With GGA-PBEsol, we obtain for ordered Sc0.5Al0.5N (space group R-3m) (+1% uniaxial strain along [11-20]) (remark: without LO-TO splitting) a highest optical phonon frequency at Γ of 677 1/cm.
With GGA-PBEsol, we obtain for Co7Ni (space group Pmm2) (-1.5% biaxial strain in the (001) plane) a DOS near EF (about ±0.2 eV) of 0.789 states/eV per atom, a degree of spin polarisation around EF of -58.70 %, a max. atomic spin moment ms of 1.573 μ_B, an energy difference ΔE with respect to the unstrained lattice of 6.774 meV per atom and an average in-plane stress (σxx + σyy)/2 (tensile > 0) of -7.154 GPa.
Calculations on In2Al5AsSb4P2 (space group Cm) (+1% uniaxial strain along [100], other dimensions held) with GGA-PBEsol yield a computed minimum vertical band gap of 0.502 eV.
Calculations on GaIn2N2As (space group P3m1) with optB86b-vdW yield a formation enthalpy of -0.07 eV/atom.